DFT results

Compound, Space group, Method, Result
V4Cr3Co, "Pmmm, #47", r2SCAN meta-GGA, worst-axis resistivity scaling figure of merit ρ0 × λ 14.9 ×10⁻¹⁶ Ω m²; current spin polarization -23 %
Ba2Sr6Ca3, "Immm, #71", r2SCAN meta-GGA, worst-axis resistivity scaling figure of merit ρ0 × λ 73.6 ×10⁻¹⁶ Ω m²; current spin polarization 18 %
TaRu2P, "Pnma, #62", r2SCAN meta-GGA, worst-axis resistivity scaling figure of merit ρ0 × λ 37.9 ×10⁻¹⁶ Ω m²
V4WCr5, P4/mmm, r2SCAN meta-GGA, worst-axis resistivity scaling figure of merit ρ0 × λ 23.8 ×10⁻¹⁶ Ω m²
ScRuB2, "Pnma, #62", r2SCAN meta-GGA, worst-axis resistivity scaling figure of merit ρ0 × λ 28.9 ×10⁻¹⁶ Ω m²
Zr4Mo3, P6/mmm, r2SCAN meta-GGA, worst-axis resistivity scaling figure of merit ρ0 × λ 12.6 ×10⁻¹⁶ Ω m²
Ca2ZnSi2, "C2/m, #12", r2SCAN meta-GGA, worst-axis resistivity scaling figure of merit ρ0 × λ 105 ×10⁻¹⁶ Ω m²; current spin polarization 26 %
Sc5TiRu6, "Immm, #71", r2SCAN meta-GGA, worst-axis resistivity scaling figure of merit ρ0 × λ 9.19 ×10⁻¹⁶ Ω m²
BaLa2Ir, R-3m, r2SCAN meta-GGA, worst-axis resistivity scaling figure of merit ρ0 × λ 48.8 ×10⁻¹⁶ Ω m²
CrFe2Ni, I-4m2, r2SCAN meta-GGA, worst-axis resistivity scaling figure of merit ρ0 × λ 12.3 ×10⁻¹⁶ Ω m²; current spin polarization 22 %
Ni6PdCu5, "Immm, #71", r2SCAN meta-GGA, worst-axis resistivity scaling figure of merit ρ0 × λ 10.1 ×10⁻¹⁶ Ω m²; current spin polarization 57 %
Pd4Cu3Sb2, "C2/m, #12", r2SCAN meta-GGA, worst-axis resistivity scaling figure of merit ρ0 × λ 16.0 ×10⁻¹⁶ Ω m²
Zr3Ni2RhZn3, "P-62m, #189", r2SCAN meta-GGA, worst-axis resistivity scaling figure of merit ρ0 × λ 16.2 ×10⁻¹⁶ Ω m²
VNi2Rh6, "C2/m, #12", r2SCAN meta-GGA, worst-axis resistivity scaling figure of merit ρ0 × λ 10.6 ×10⁻¹⁶ Ω m²; current spin polarization -11 %
CaRh2Ge2, "I4/mmm, #139", r2SCAN meta-GGA, worst-axis resistivity scaling figure of merit ρ0 × λ 21.5 ×10⁻¹⁶ Ω m²
Ca2IrSi2, C2/m, r2SCAN meta-GGA, worst-axis resistivity scaling figure of merit ρ0 × λ 56.2 ×10⁻¹⁶ Ω m²
LaMgPd6, "P4/mmm, #123", r2SCAN meta-GGA, worst-axis resistivity scaling figure of merit ρ0 × λ 15.0 ×10⁻¹⁶ Ω m²
Pd5Ag7, "C2/m, #12", r2SCAN meta-GGA, worst-axis resistivity scaling figure of merit ρ0 × λ 16.8 ×10⁻¹⁶ Ω m²
MgAg5In2, I4/mmm, r2SCAN meta-GGA, worst-axis resistivity scaling figure of merit ρ0 × λ 11.1 ×10⁻¹⁶ Ω m²
Fe3Ga4, "C2/m, #12", r2SCAN meta-GGA, worst-axis resistivity scaling figure of merit ρ0 × λ 57.4 ×10⁻¹⁶ Ω m²
La2Ni4Zn5, Fmmm, r2SCAN meta-GGA, worst-axis resistivity scaling figure of merit ρ0 × λ 21.2 ×10⁻¹⁶ Ω m²
La5Ag4Ga, "P4/mmm, #123", r2SCAN meta-GGA, worst-axis resistivity scaling figure of merit ρ0 × λ 21.5 ×10⁻¹⁶ Ω m²; current spin polarization -8 %
CuAgIn4, "I4/mcm, #140", r2SCAN meta-GGA, worst-axis resistivity scaling figure of merit ρ0 × λ 13.5 ×10⁻¹⁶ Ω m²
La2Pt4Al3Si, "P-4m2, #115", r2SCAN meta-GGA, worst-axis resistivity scaling figure of merit ρ0 × λ 51.0 ×10⁻¹⁶ Ω m²